Calculated properties

* Ge1 N4 O2 Si3 in P1: DFT-HSE06 (remark: doubtful: it includes the strain energy of another functional's geometry) formation energy referenced to the Cmc21 phases of Si₂N₂O and Ge₂N₂O 1.786 meV per atom